First-principles data

TiRh5 (space group Cmmm) | r²SCAN+SOC | mean atomic volume: 13.9 Å^3/atom
In3GaTe6 (space group R3) | HSE06 | mean atomic volume: 31.1 Å^3/atom
As3 Ga1 In4 Sb2 (space group R3m), at 6 gigapascals | rev-vdW-DF2 | mean atomic volume: 27.6 Å^3/atom
Ba1 Br1 Ca1 Sb1 (space group R-3m) | PET-OMat-S (machine-learned potential) | mean atomic volume: 39.5 Å^3/atom